Ga3AsSb2(100) slab in No. 44, 4.3 Å thick layer
functional: LDA
surface energy: 0.6 J/m²

TaVN2(100) slab in No. 44, 7.1 Å thick layer
functional: PBE
surface energy: 3.2 J/m²

Li2LuIn in Fm-3m, (110) surface, 4.8 Å film
functional: PBE
surface energy: 0.7 J/m²

Ca2Sb(100) slab in No. 139, 4.7 Å thick layer
functional: PBE
remark: doubtful: it includes the strain energy of another functional's geometry
surface energy: 0.6 J/m²

ordered Si1.5Ge0.5C(100) slab in No. 119, 6.5 Å thick layer
functional: PBEsol
surface energy: 1.4 J/m²

CuInS2(11-20) slab in No. 156, 3.9 Å thick layer
functional: PBE+D3(BJ)
remark: doubtful: it includes the strain energy of another functional's geometry
surface energy: 0.5 J/m²

ordered InP0.5As0.5(11-20) slab in No. 156, 4.2 Å thick layer
functional: PET-MAD-S 1.6 (machine-learned potential)
surface energy: 0.5 J/m²

CuGaSSe in Cc, (010) surface, 15.4 Å film
functional: PBE
remark: doubtful: it includes the strain energy of another functional's geometry
surface energy: 0.3 J/m²

FeCo2Ni3(110) slab in No. 99, 3.5 Å thick layer
functional: PBEsol
surface energy: 2.7 J/m²

θ-Al2Cu in I4/mcm, (100) surface, 8.9 Å film
functional: LDA
surface energy: 1.6 J/m²

TiMo3CN(010) slab in No. 44, 6.4 Å thick layer
functional: PBEsol
surface energy: 2.3 J/m²

FePt2Ni(110) slab in No. 47, 8.6 Å thick layer
functional: PET-OMat-S (machine-learned potential)
surface energy: 1.7 J/m²

CuAl4(001) slab in No. 71, 14.0 Å thick layer
functional: RPBE+D3
remark: doubtful: it includes the strain energy of another functional's geometry
surface energy: 1.2 J/m²

monoclinic Li2ZrO3(010) slab, 4.5 Å thick layer
functional: rigid-ion Morse (force field)
surface energy: 3.1 J/m²

NiAuSn2(11-20) slab in No. 164, 12.5 Å thick layer
functional: PBE
surface energy: 0.8 J/m²

CrMoCN in P3m1, (11-20) surface, 5.6 Å film
functional: MACE-MPA-0 (machine-learned potential)
surface energy: 2.0 J/m²

Rh3Te4(001) slab in No. 12, 5.9 Å thick layer
functional: PBEsol
surface energy: 1.2 J/m²

CdBiS2Br in C2/m, (010) surface, 4.0 Å film
functional: PET-MAD-S 1.6 (machine-learned potential)
surface energy: 0.2 J/m²

Ge2N2O(010) slab in No. 36, 11.7 Å thick layer
functional: SevenNet-l3i5 (machine-learned potential)
surface energy: 1.6 J/m²

cubic CoSe2(001) slab, 8.8 Å thick layer
functional: PBEsol
remark: doubtful: it includes the strain energy of another functional's geometry
surface energy: 0.7 J/m²

YNbO4(001) slab in No. 13, 5.3 Å thick layer
functional: LDA
remark: doubtful: it includes the strain energy of another functional's geometry
surface energy: 1.3 J/m²

bcc In(110) slab, 10.8 Å thick layer
functional: PBE
surface energy: 0.3 J/m²
lab value: In (I4/mmm): mean surface energy = 0.63 J/m² (generally measured just below the melting point)

Ag2CuAl2(001) slab in No. 71, 6.8 Å thick layer
functional: PBE
surface energy: 1.2 J/m²

NiAl3 in R-3m, (11-20) surface, 7.2 Å film
functional: PBE
surface energy: 1.2 J/m²